Compound & Symmetry & Method & Remark & Result \\
\hline
B1 thallium chloride & - & r2SCAN+rVV10 & - & distance to the next valence band 1.88 eV \\
LiNi$_{2}$Br$_{6}$ & C2/m, monoclinic & hybrid DFT (HSE06) & - & calculated band gap 0.00 eV \\
CuMnO$_{3}$F & Imma, orthorhombic & hybrid DFT (HSE06) & - & calculated band gap 1.19 eV \\
AgMnOTe & P4/nmm & DFT (r2SCAN) & - & nearest neighbours (Mn–O) 2.03 Å; nearest neighbours (Ag–Te) 2.83 Å \\
ordered Au$_{2}$Ga$_{0.5}$Al$_{0.5}$ & P2$_{1}$/c, monoclinic & DFT (r2SCAN) & - & colour CIELAB (L*) 85; colour CIELAB (a*) 1; colour CIELAB (b*) 0.00; colour CIELAB (C*) 1 \\
Zr$_{3}$Co$_{2}$NiAl$_{3}$ & P$\bar{6}$2m, hexagonal & DFT (r2SCAN) & metallic, and in good metals electrons carry most of the heat & bulk over shear modulus 1.96; longitudinal sound speed 6.21 km/s; transverse sound speed 3.42 km/s; mean sound speed 3.81 km/s; Debye temperature 453 K; minimum lattice thermal conductivity 1.2 W/(m K) \\
CsKNa$_{2}$I$_{4}$ & P2/m, monoclinic & hybrid DFT (HSE06) & - & calculated band gap 4.65 eV \\
Ca$_{3}$Rh$_{4}$Sn$_{2}$ & C2/m, monoclinic & DFT (r2SCAN) & - & field gradient Vzz (Sn) 20.8 ×10²¹ V/m²; field gradient's asymmetry (Sn) 0.30 \\
Ni$_{2}$Al & Pnma, orthorhombic & DFT (r2SCAN) & - & colour CIELAB (L*) 78; colour CIELAB (a*) 1; colour CIELAB (b*) 10; colour CIELAB (C*) 10 \\
C$_{11}$H$_{12}$NO$_{5}$P & P2$_{1}$, monoclinic & hybrid DFT (HSE06) & - & calculated band gap 4.50 eV \\
Sc$_{2}$AuGe$_{2}$ & P4/mbm, tetragonal & DFT (r2SCAN) & - & reflectance (450 nm) 50 %; reflectance (550 nm) 48 %; reflectance (633 nm) 52 %; reflectance (650 nm) 51 % \\
NbSiP & I4/mmm & DFT (r2SCAN) & - & interband ε2 (0.5 eV) 38; interband ε2 (0.75 eV) 32; interband ε2 (1 eV) 28; interband ε2 (1.25 eV) 23; interband ε2 (1.5 eV) 23; interband ε2 (2 eV) 17 \\